First-principles data

Crystal	Space group	System	Functional	Remark	Result
RaB2SnO6	R-3	neutral missing Sn atom, 40 atoms/cell	DFT (r2SCAN)	doubtful: the cell's symmetry or starting geometry may have kept it from a lower structure	theoretical E_LUMO − E_HOMO 0.000 eV
Y2OBr2	-	neutral missing Br atom (4-fold site) in a sheet, 20 atoms/cell	DFT (r2SCAN)	-	theoretical E_LUMO − E_HOMO 0.000 eV
In7TiAs5Sb3	Cm	dopants on nearby sites	DFT (PBEsol)	-	theoretical E_LUMO − E_HOMO 0.000 eV
IrSr3O6	P21/c	neutral missing O atom (site 3 of 3), 40 atoms/cell	HSE12	not the ground state	theoretical E_LUMO − E_HOMO 0.780 eV; total magnetization of the cell 10 μ_B; largest atomic spin magnetic moment 1.525 μ_B
Mo4SSe6Te	Pm	neutral missing Mo atom (site 3 of 4), 24 atoms/cell	r²SCAN+D3(BJ)	doubtful: the cell, or its vacuum, may be too small for this result	theoretical E_LUMO − E_HOMO 0.000 eV
Al2Ga3In3Sb8	Cm	neutral missing Sb atom (next to 4 Ga), 48 atoms/cell	PBEsol+D3(BJ)	-	theoretical E_LUMO − E_HOMO 0.000 eV
AuGa5Te8	P-42m	Bi substituting for Te (next to 1 Au and 2 Ga), 6.25% Bi	hybrid DFT (HSE06)	-	theoretical E_LUMO − E_HOMO 0.000 eV
β-MoSi2	P6222	-	LMBJ	-	theoretical E_LUMO − E_HOMO 0.102 eV